Simulation summary

the gas-phase dissociative electron attachment e⁻ + Te(OH)(OiPr) → Te(OiPr)⁻ + OH by ωB97M-V//ωB97X-D3(BJ) (remark: not checked against measurements) -> 0 K thermochemical threshold energy 0.95 eV
ionizing collision of an electron with a free RhH(OAc)₂ molecule producing Rh(OAc)₂ + H⁺ + 2e by r2SCAN-D4//ωB97X-D3(BJ) (remark: not checked against measurements) -> 0 K thermochemical threshold energy 16.30 eV
gas-phase dissociative ionization e⁻ + WO2(OEt)2 → WO(OEt)2⁺ + O + 2 e⁻ by r2SCAN-D4//ωB97X-D3(BJ) (remark: not checked against measurements) -> 0 K thermochemical threshold energy 14.10 eV
dissociative electron ionisation of an isolated SnCl(OH)₃ molecule into SnCl(OH)₂⁺, neutral OH and 2 outgoing electrons by r2SCAN-D4//ωB97X-D3(BJ) (remark: not checked against measurements) -> 0 K thermochemical threshold energy 11.89 eV
gas-phase dissociative electron attachment e⁻ + Ru(allyl)Cl(CO)3 → Ru(allyl)(CO)3 + Cl⁻ by PBE0-D3(BJ)//ωB97X-D3(BJ) (remark: not checked against measurements) -> 0 K thermochemical threshold energy -0.10 eV
the gas-phase ion-pair formation e⁻ + WCl4(OH) → WCl3(OH)⁺ + Cl⁻ + e⁻ by ωB97M-V//ωB97X-D3(BJ) (remark: not checked against measurements) -> 0 K thermochemical threshold energy 7.28 eV
SiH₃⁻ formation from Hf(SiH₃)Cl₃ by gas-phase DEA with loss of neutral HfCl₃ by PBE0-D3(BJ)//ωB97X-D3(BJ) (remark: not checked against measurements) -> 0 K thermochemical threshold energy 1.30 eV
Zr(OH)₂⁺ + F + 2e⁻ channel in electron ionization of gaseous ZrF(OH)₂ by ωB97M-V//ωB97X-D3(BJ) (remark: not checked against measurements) -> 0 K thermochemical threshold energy 13.05 eV
Fe(CO)₂(N₂)⁻ + CO channel of dissociative attachment to Fe(CO)₃(N₂) in the gas phase by PBE0-D3(BJ)//ωB97X-D3(BJ) (remark: not checked against measurements; the double hybrid and the other functionals disagree) -> 0 K thermochemical threshold energy 0.11 eV
gas-phase dissociative ionization e⁻ + AlMe3(thf) → AlMe3 + THF⁺ + 2 e⁻, thf: tetrahydrofuran by B2GP-PLYP-D3(BJ)//ωB97X-D3(BJ) (remark: not checked against measurements) -> 0 K thermochemical threshold energy 10.31 eV
gas-phase dissociative electron attachment e⁻ + InH3(NHMe2) → InH2(NHMe2) + H⁻ by PBE0-D3(BJ)//ωB97X-D3(BJ) (remark: not checked against measurements) -> 0 K thermochemical threshold energy 2.46 eV
ionizing collision of an electron with a free WO₂Cl molecule producing WOCl + O⁺ + 2e by PBE0-D3(BJ)//ωB97X-D3(BJ) (remark: not checked against measurements) -> 0 K thermochemical threshold energy 20.76 eV
gas-phase ion-pair formation e⁻ + SiPh(OMe)2 → SiPh(OMe)⁺ + OCH3⁻ + e⁻ by B2GP-PLYP-D3(BJ)//ωB97X-D3(BJ) (remark: not checked against measurements) -> 0 K thermochemical threshold energy 9.34 eV
gas-phase dissociative ionization e⁻ + GaMe3(OMe2) → GaMe2(OMe2) + CH3⁺ + 2 e⁻ by B2GP-PLYP-D3(BJ)//ωB97X-D3(BJ) (remark: not checked against measurements) -> 0 K thermochemical threshold energy 13.07 eV
dissociative electron ionisation of an isolated As(NH₂)₂ molecule into As(NH₂)⁺, neutral NH₂ and 2 outgoing electrons by ωB97M-V//ωB97X-D3(BJ) (remark: not checked against measurements) -> 0 K thermochemical threshold energy 10.28 eV
ionizing collision of an electron with a free POCl₂ molecule producing POCl + Cl⁺ + 2e by CCSD(T)//ωB97X-D3(BJ) (remark: not checked against measurements) -> 0 K thermochemical threshold energy 14.44 eV